DFT results

Q: What does HSE06 give for Ru on Cd's site in wurtzite CdSe in P63mc?
A: The nearest-neighbour Ru–Se distance, charge state +2 is 2.36 Å, the Ru displacement from the ideal lattice site, charge state +2 is 0.03 Å, the nearest-neighbour Ru–Se distance, charge state 0 is 2.56 Å and the Ru displacement from the ideal lattice site, charge state 0 is 0.02 Å.

Task: estimate the r2SCAN result for an O atom (neighbours Ga at 1.86 Å (which has 3 O), Ga at 1.88 Å (4 O), In at 2.08 Å (5 O); 2.97 Å from the defect) at an O vacancy (charge +1; the missing O was bonded to 2 In and 1 Ga; nearest metals Ga at 1.8 Å, In at 2.3 Å, In at 2.4 Å, Ga at 3.2 Å and In at 3.4 Å) in low-density a-InGaZnO₄ (ρ = 5.24 g/cm³) (remark: a learned potential made the glass; this form is never the stable one in HSE06).
Answer: atomic s spin population ρ_s in the PAW sphere 0.005 electrons and α minus β p-electron population in the atom's PAW sphere 0.040 electrons